Calculated properties

Task: estimate the DFT-HSE06 result for vanadium at an interstitial site in alpha-Ge (at the measured lattice, charge +1, spin 2, about Td symmetry, nucleus: Ge with 4 Ge at 2.43 to 2.45 Å, 5.01 Å from the atom with the most spin, mean of 4 alike) (remark: a mean over unlike nuclei or directions; the isotropic part lacks core polarization).
Answer: smallest-magnitude principal value of the ⁷³Ge hyperfine tensor -3.67 MHz, ⁷³Ge hyperfine principal value A2 (ordered by magnitude) -3.67 MHz and largest-magnitude principal value of the ⁷³Ge hyperfine tensor -3.68 MHz

Task: estimate the DFT-HSE06 result for chlorine incorporated on the oxygen sublattice next to germanium incorporated on the aluminum sublattice in alpha-Al2O3 in R-3c, #167 (charge +1, spin 1/2, about C1 symmetry, nucleus: Ge with 5 O at 1.83 to 2.21 Å and 1 Cl at 2.38 Å, part of the defect and with the most spin) (remark: this charge is never the stable one; the isotropic part lacks core polarization).
Answer: smallest-magnitude principal value of the ⁷³Ge hyperfine tensor -1513 MHz, ⁷³Ge hyperfine principal value A2 (ordered by magnitude) -1514 MHz and largest-magnitude principal value of the ⁷³Ge hyperfine tensor -1520 MHz

Task: estimate the DFT-HSE06 result for Ge on Zr's site next to interstitial O in monoclinic ZrO2 in P21/c (charge +1, spin 1/2, about C1 symmetry, nucleus: Ge with 6 O at 1.84 to 1.97 Å, part of the defect, 2.69 Å from the atom with the most spin) (remark: the isotropic part lacks core polarization).
Answer: smallest-magnitude principal value of the ⁷³Ge hyperfine tensor 6.23 MHz, ⁷³Ge hyperfine principal value A2 (ordered by magnitude) 6.52 MHz and largest-magnitude principal value of the ⁷³Ge hyperfine tensor 6.79 MHz

Q: What does DFT-HSE06 give for iron incorporated on the silicon sublattice in zinc blende Si0.5Ge0.5 in F-43m, #216 (an ordered alloy, charge -2, spin 2, about Td symmetry, nucleus: Ge with 4 Si at 2.40 Å, 8.21 Å from the atom with the most spin, mean of 24 alike) (remark: the isotropic part lacks core polarization)?
A: The smallest-magnitude principal value of the ⁷³Ge hyperfine tensor is 0.95 MHz, the ⁷³Ge hyperfine principal value A2 (ordered by magnitude) is 0.98 MHz and the largest-magnitude principal value of the ⁷³Ge hyperfine tensor is 0.99 MHz.